DFT results

ilmenite ferrous titanate (space group #148); B3LYP; bulk modulus: 164 GPa [experiment: bulk modulus 170 GPa (ilmenite, 298 K)]
skutterudite rhodium triantimonide; B3LYP; bulk modulus: 86 GPa [experiment: bulk modulus 95 GPa (skutterudite)]
zinc-blende HgSe (space group F-43m); DFT-HSE06; bulk modulus: 51 GPa [experiment: bulk modulus 48.3 GPa]
trigonal LN; BLYP; bulk modulus: 97 GPa [experiment: bulk modulus 112 GPa]
cobalt(II) orthosilicate (space group #62); PBE+U; bulk modulus: 129 GPa [experiment: bulk modulus 147.1 GPa (298 K, isothermal)]
CeNiC2 (space group Amm2); OFR2, Reuss's bound, as under hydrostatic pressure; bulk modulus: 157 GPa
pyrite-type platinum diantimonide (space group #205); optB86b-vdW; bulk modulus: 111 GPa
zircon (ZrSiO4), r2SCAN-optimized structure; AFQMC, under hydrostatic pressure (remark: in a supercell of 12 atoms, carried to the infinite crystal by the RPA); bulk modulus: 232 GPa [experiment: bulk modulus 223.9 GPa (zircon, 298 K, adiabatic)]